Calculated properties

[r2SCAN] TiNiRh2 (P4/mmm), (110) surface: WF = 4.19 eV
[r2SCAN] RuSbTe (100) surface (Pnma, No. 62): WF = 4.71 eV